DFT results

Compound & Space group & System & Method & Result \\
\hline
PdTe2Br6 & P-1 & at 8 GPa & HSE06+D3(BJ) & m$_e$* 0.45 mₑ \\
FeBi$_2$F$_8$ & C2/m & +1.5% biaxial strain in the (001) plane & r2SCAN meta-GGA & volume per atom 15 Å³/atom \\